With r²SCAN, we obtain for Ir3PdSi4 in Pm, #6 a density of states at the Fermi level of 0.19 per eV per atom. With r²SCAN, we obtain for ScHf5Fe6 in Immm, #71 a density of states at the Fermi level of 0.19 per eV per atom. With r²SCAN, we obtain for Pt2AgB in Cmcm, #63 a density of states at the Fermi level of 0.22 per eV per atom. Calculations on ZrPd6Ag in P4/mmm, #123 with r²SCAN yield a density of states at the Fermi level of 0.62 per eV per atom.